{"formula": "Na2CdPb", "sg": "#216", "xc": "PET-OMat-S (machine-learned potential)", "ΔH_f [eV per atom]": -0.14}
{"formula": "Cs4Sn3PbI12", "sg": "#87", "xc": "PET-MAD-S 1.6 (machine-learned potential)", "ΔH_f [eV per atom]": -1.24}
{"formula": "Nb2MoWSe8", "case": "two-dimensional (2D) nanosheet", "xc": "LDA", "remark": "doubtful: it includes the strain energy of another functional's geometry", "ΔH_f [eV per atom]": -0.69}
{"formula": "Bi4S3Te3", "sg": "#8", "xc": "optB86b-vdW", "remark": "doubtful: it includes the strain energy of another functional's geometry", "ΔH_f [eV per atom]": -0.33}
{"formula": "Cd4S2TeSe", "sg": "#6", "xc": "PBE+D2", "remark": "doubtful: it includes the strain energy of another functional's geometry", "ΔH_f [eV per atom]": -0.42}
{"formula": "ScGa2AlO6", "sg": "#146", "xc": "PW91", "ΔH_f [eV per atom]": -2.60}
{"formula": "HfNbSe4", "sg": "#10", "case": "two-dimensional (2D) nanosheet, 1 layer thick", "xc": "PET-OMAD-S (machine-learned potential)", "remark": "doubtful: it includes the strain energy of another functional's geometry", "ΔH_f [eV per atom]": -1.03}
{"formula": "Ge4S2TeSe", "sg": "#6", "xc": "rVV10", "ΔH_f [eV per atom]": -0.28}
{"formula": "YZnSiN3", "sg": "#9", "xc": "PET-OMat-S (machine-learned potential)", "ΔH_f [eV per atom]": -1.08}
{"formula": "CuNiSe2", "sg": "#156", "xc": "SevenNet-l3i5 (machine-learned potential)", "ΔH_f [eV per atom]": -0.15}
{"formula": "In2AlGaSe2Te2", "sg": "#6", "xc": "LDA", "remark": "doubtful: it includes the strain energy of another functional's geometry", "ΔH_f [eV per atom]": -0.38}
{"formula": "Li2SnN2", "sg": "P-3m1", "xc": "PBE+D3(BJ)", "remark": "doubtful: it includes the strain energy of another functional's geometry", "ΔH_f [eV per atom]": -0.37}
{"formula": "Ta2AsP", "sg": "Imm2", "xc": "PET-MAD-S 1.6 (machine-learned potential)", "ΔH_f [eV per atom]": -0.82}
{"formula": "yttrium nickel borocarbide (YNi2B2C)", "sg": "#139", "xc": "PBE", "remark": "doubtful: it includes the strain energy of another functional's geometry", "ΔH_f [eV per atom]": -0.53}
{"formula": "Pd3CuSn4", "sg": "P-3m1", "xc": "PBEsol", "remark": "doubtful: it includes the strain energy of another functional's geometry", "ΔH_f [eV per atom]": -0.42}
{"formula": "ScZnAlO4", "sg": "R3m", "xc": "PBEsol", "ΔH_f [eV per atom]": -2.83}
{"formula": "LaIn3", "sg": "Pm-3m", "xc": "PBEsol+D3(BJ)", "remark": "doubtful: it includes the strain energy of another functional's geometry", "ΔH_f [eV per atom]": -0.54, "observed": "formation enthalpy = -49.94 kcal/mol (AuCu3 type, 298 K, DTA)"}
{"formula": "InAl2GaO6", "sg": "#146", "xc": "MACE-MPA-0+D3(BJ) (machine-learned potential)", "ΔH_f [eV per atom]": -2.56}
{"formula": "TaWSe4", "sg": "#12", "case": "two-dimensional (2D) nanosheet, 1 layer thick", "xc": "PBE+D3(BJ)", "ΔH_f [eV per atom]": -0.55}
{"formula": "Hg3ZnCdSeTe4", "sg": "#8", "xc": "r2SCAN", "ΔH_f [eV per atom]": -0.36}
{"formula": "Rb3Na", "sg": "#225", "xc": "PET-OMat-S (machine-learned potential)", "ΔH_f [eV per atom]": 0.02}
{"formula": "Ga6As2PSb3", "sg": "#157", "xc": "LDA", "ΔH_f [eV per atom]": -0.18}
{"formula": "AlBNP", "sg": "P3m1", "xc": "MS2", "remark": "doubtful: it includes the strain energy of another functional's geometry", "ΔH_f [eV per atom]": -0.88}
{"formula": "InGa2Al2SbAs4", "sg": "#8", "xc": "SevenNet-l3i5 (machine-learned potential)", "ΔH_f [eV per atom]": -0.32}